First-principles data

trigonal SrBi₂O₆ (P3̄1m, trigonal) was studied in r²SCAN+rVV10, where its bulk modulus equals 86 GPa.
Within PBEsol, triclinic Bi₇Pt₁₀O₂₄ (P1, triclinic) is found to have a bulk modulus of 131 GPa.
orthorhombic ZnGa₂SnN₄ (Pmn2₁, orthorhombic) was studied in r2SCAN, where its bulk modulus equals 173 GPa.
Pd5CuZn3 (P-31m) was studied in r2SCAN, where its bulk modulus equals 165 GPa.